Simulation summary

compound	symmetry	case	functional	remark	impurity–vacancy binding energy (positive if attractive) [eV]
ScAl intermetallic	Pm$\bar{3}$m, #221	vacancy-mediated migration of iron, occupying the Al lattice site, associated with a missing Al atom	optB86b-vdW on r2SCAN geometries	not checked against measurements	0.12
RhAl intermetallic	Pm$\bar{3}$m, #221	vacancy-mediated migration of zirconium, occupying the Al lattice site, associated with a missing Al atom	PBEsol on r2SCAN geometries	not checked against measurements	0.14
titanium nitride TiN	Fm$\bar{3}$m, #225	vacancy-mediated migration of cadmium, occupying the Ti lattice site, associated with a missing Ti atom	RPBE on r2SCAN geometries	not checked against measurements	0.04
AuAl$_{2}$ intermetallic	Fm$\bar{3}$m, #225	vacancy-mediated migration of germanium, occupying the Al lattice site, associated with a missing Al atom	RPBE on r2SCAN geometries	not checked against measurements	0.29
IrO2	P42/mnm	Be migration by the vacancy mechanism, on Ir's site, paired with a vacancy of Ir	r2SCAN	not checked against measurements; a structure wasn't relaxed in its final electronic state	0.01
ZrC	Fm-3m	Sn migration by the vacancy mechanism, on Zr's site, paired with a vacancy of Zr	r2SCAN	not checked against measurements	2.23
PtAl$_{2}$ intermetallic	Fm$\bar{3}$m, #225	vacancy-mediated migration of copper, occupying the Al lattice site, associated with a missing Al atom	RPBE on r2SCAN geometries	not checked against measurements	-0.02
titanium boride TiB$_{2}$	P6/mmm, #191	vacancy-mediated migration of potassium, occupying the Ti lattice site, associated with a missing Ti atom	r2SCAN	not checked against measurements; may not be converged with the cell's size	-0.20
molybdenum nitride MoN	Pnma, #62	vacancy-mediated migration of osmium, on the Mo site, paired with a V_Mo, axes b < c < a	r2SCAN	not checked against measurements; the perfect host can distort, which makes this less sure	0.36
titanium silicide TiSi$_{2}$	Cmcm, #63	vacancy-mediated migration of antimony, Si-site substitution plus Si vacancy, a < c < b cell convention	PBEsol on r2SCAN geometries	not checked against measurements	0.80
IrAl intermetallic	Pm$\bar{3}$m, #221	vacancy-mediated migration of lithium, occupying the Al lattice site, associated with a missing Al atom	RPBE on r2SCAN geometries	not checked against measurements; may not be converged with the cell's size	-0.28
tungsten carbide W$_{2}$C	P$\bar{3}$1m, #162	vacancy-mediated migration of zirconium, occupying the W lattice site, associated with a missing W atom	PBEsol on r2SCAN geometries	not checked against measurements	0.08